Computed values

a-HfO2 (6.7 OH/nm²), band of the O-H stretch of weakly hydrogen-bonded OH bonded to two Hf (one mode per cell) at the reacting site after the step O-H* + SiMe3(NMe2) → O-SiMe3* + HNMe2, lateral cell size 1.2 nm²
functional: rev-vdW-DF2
remark: not checked against measurements; one small patch, and a learned potential made the glass; the product may have lower forms
IIR per cell (E ⊥ surface): 110 km/mol